Simulation summary

cubic iridium [Fm3̄m], cleavage through a sheet of Nb on Ir sites in the (111) plane, niobium sheet concentration 3.91/nm², equivalent to 1 in every 4 primitive planar cells, neutral supercell, split at an interlayer distance of 2.22 Å and then relaxed, Nb on the exposed face by r2SCAN meta-GGA -> q_Bader(Nb) 1.51 e, shortest Nb-Ir interatomic distance 2.719 angstrom, height h_Nb above the highest host surface atom 0.09 angstrom